DFT results

At the DFT-PBEsol level, the tetragonal polymorph of Hf0.5Zr0.5O2 (P42/nmc) with 12.5% of its cation sites taken by Lu and 12.5% by Nb (fully relaxed, single Hf12Zr12Lu4Nb4O64 SQS) (remark: not checked against measurements) shows a mean high-frequency relative permittivity of 5.43.
At the DFT-PBEsol level, HfO2:Al (Pca2₁, Al on 6.25% of cation sites, 1.56% of O sites vacant for charge balance), dopants filling adjacent (010) cation planes in turn (Hf30Al2O63 supercell, cell shape and volume relaxed to zero stress) (remark: not checked against measurements) shows a mean high-frequency relative permittivity of 5.00.